We ran r2SCAN + spin-orbit coupling on Fr<sub>2</sub>In<sub>2</sub>As<sub>2</sub>O (C2/m, monoclinic) and found that its valence spin splitting is 0.00 meV, its valence spin splitting coefficient α is 0.00 eV Å, its conduction spin splitting is 0.00 meV and its conduction spin splitting coefficient α is 0.00 eV Å.
We ran r2SCAN + spin-orbit coupling on CaGeSe2 (P21/m) and found that its valence spin splitting is 0.00 meV, its valence spin splitting coefficient α is 0.00 eV Å, its conduction spin splitting is 0.00 meV and its conduction spin splitting coefficient α is 0.00 eV Å.
We ran r2SCAN + spin-orbit coupling on Na<sub>6</sub>HgCl<sub>8</sub> (Fm-3m, cubic) and found that its valence spin splitting is 0.00 meV, its valence spin splitting coefficient α is 0.00 eV Å, its conduction spin splitting is 0.00 meV and its conduction spin splitting coefficient α is 0.00 eV Å.
When alpha-stannous telluride is calculated with r2SCAN + spin-orbit coupling, the valence spin splitting is 140 meV, the valence spin splitting coefficient α is 3.8 eV Å, the conduction spin splitting is 170 meV and the conduction spin splitting coefficient α is 4.6 eV Å.